Compound, Space group, Method, Result
Cu6GeWS8, P63mc, r2SCAN shifted to the HSE06 gap, refractive index at 589 nm (E ⊥ c) 3.10; c-axis refractive index at 589 nm 3.11
Cs3GaTe3 (cesium gallium telluride), "C2/m, #12", r2SCAN+rVV10 shifted to the HSE06 gap, refractive index at 36° from [001] at a wavelength of 589 nm 2.22; index of refraction along b at a wavelength of 589 nm 2.32; 589 nm refractive index along an indicatrix axis inclined at 49° to a 2.38
YMnInBr6 (yttrium manganese indium bromide), "P-31c, #163", r2SCAN+U+rVV10 shifted to the HSE06 gap, refractive index at 589 nm (E ⊥ c) 2.04; c-axis refractive index at 589 nm 2.05
C12H8Cl2N2O2Os, "Pc, #7", r2SCAN+rVV10 shifted to the HSE06 gap, refractive index at 3° from [001] at a wavelength of 589 nm 1.83; refractive index at 589 nm nearly normal to the bc plane 2.04; index of refraction along b at a wavelength of 589 nm 2.07
MgScGaS4 (magnesium scandium gallium sulfide), "Pnma, #62", r2SCAN shifted to the HSE06 gap, "n (E ∥ a, λ = 589 nm) 2.41; index of refraction along b at a wavelength of 589 nm 2.48; c-axis refractive index at 589 nm 2.53"
Cs2K2TeO5, "P42/mnm, #136", r2SCAN shifted to the HSE06 gap, refractive index at 589 nm (E ⊥ c) 1.74; c-axis refractive index at 589 nm 1.76
Rb2CeNd2Se6 (rubidium cerium neodymium selenide), "C2/m, #12", r2SCAN+rVV10 shifted to the HSE06 gap, "refractive index n for 589 nm light polarised normal to (001) 2.28; n (E ∥ a, λ = 589 nm) 2.74; index of refraction along b at a wavelength of 589 nm 2.75"
Hg2IBr, I4mm, r2SCAN+rVV10 shifted to the HSE06 gap, refractive index at 589 nm (E ⊥ c) 2.42; c-axis refractive index at 589 nm 3.56
C8H8Cl2N4, P-1, r2SCAN+rVV10 shifted to the HSE06 gap, refractive index at 589 nm nearly normal to the bc plane 1.56; refractive index at 27° from [001] at a wavelength of 589 nm 1.94; refractive index at 589 nm for light polarized at 7° to b 2.01
Ruddlesden-Popper SrLa2Al2O7, I4/mmm, r2SCAN shifted to the HSE06 gap, refractive index at 589 nm (E ⊥ c) 1.97; c-axis refractive index at 589 nm 2.00
Ga2SiS, I-42d, r2SCAN shifted to the HSE06 gap, refractive index at 589 nm (E ⊥ c) 3.55; c-axis refractive index at 589 nm 3.79
Rb6OSe2, "P-3m1, #164", r2SCAN+rVV10 shifted to the HSE06 gap, refractive index at 589 nm (E ⊥ c) 1.97; c-axis refractive index at 589 nm 2.00
U(PO4)F2, "Pmmn, #59", r2SCAN+rVV10 shifted to the HSE06 gap, "n (E ∥ a, λ = 589 nm) 1.64; index of refraction along b at a wavelength of 589 nm 1.64; c-axis refractive index at 589 nm 1.63"
K4MnF6, R-3c, r2SCAN+U shifted to the HSE06 gap, refractive index at 589 nm (E ⊥ c) 1.43; c-axis refractive index at 589 nm 1.44
BaRhF5 (barium rhodium fluoride), "C2/c, #15", r2SCAN shifted to the HSE06 gap, index of refraction along b at a wavelength of 589 nm 1.57; refractive index at 589 nm normal to the bc plane 1.59; c-axis refractive index at 589 nm 1.73
OsBrCl6, C2/c, r2SCAN+rVV10 shifted to the HSE06 gap, index of refraction along b at a wavelength of 589 nm 2.44; refractive index at 36° from [001] at a wavelength of 589 nm 2.69; 589 nm refractive index along an indicatrix axis inclined at 46° to a 3.55
Y2Pa2Se7, Imm2, r2SCAN shifted to the HSE06 gap, "n (E ∥ a, λ = 589 nm) 3.15; index of refraction along b at a wavelength of 589 nm 3.52; c-axis refractive index at 589 nm 3.61"
YbAl2S4, Cccm, r2SCAN shifted to the HSE06 gap, "n (E ∥ a, λ = 589 nm) 2.20; index of refraction along b at a wavelength of 589 nm 2.17; c-axis refractive index at 589 nm 2.16"
Ba7Rh(BO3)6, "R-3, #148", r2SCAN shifted to the HSE06 gap, refractive index at 589 nm (E ⊥ c) 2.11; c-axis refractive index at 589 nm 2.52
Mn5Fe4O12 (manganese iron oxide), "P-1, #2", r2SCAN+U shifted to the HSE06 gap, refractive index at 589 nm for light polarized at 31° to b 2.71; refractive index at 36° from [001] at a wavelength of 589 nm 2.76; 589 nm refractive index along an indicatrix axis inclined at 17° to a 2.86
C10H16Br6In2P2, "Pm, #6", r2SCAN+rVV10 shifted to the HSE06 gap, refractive index at 36° from [001] at a wavelength of 589 nm 1.78; index of refraction along b at a wavelength of 589 nm 1.84; 589 nm refractive index along an indicatrix axis inclined at 42° to a 1.86
Ba3MoO6 (barium molybdenum oxide), "C2/m, #12", r2SCAN shifted to the HSE06 gap, index of refraction along b at a wavelength of 589 nm 2.19; 589 nm refractive index along an indicatrix axis inclined at 24° to a 2.19; refractive index at 58° from [001] at a wavelength of 589 nm 2.23
Y2PoSe2, "Immm, #71", r2SCAN shifted to the HSE06 gap + SOC, "n (E ∥ a, λ = 589 nm) 4.21; index of refraction along b at a wavelength of 589 nm 2.93; c-axis refractive index at 589 nm 3.64"
BaLaAs2S6, "P21/c, #14", r2SCAN+rVV10 shifted to the HSE06 gap, index of refraction along b at a wavelength of 589 nm 2.71; 589 nm refractive index along an indicatrix axis inclined at 29° to a 2.72; refractive index at 33° from [001] at a wavelength of 589 nm 2.93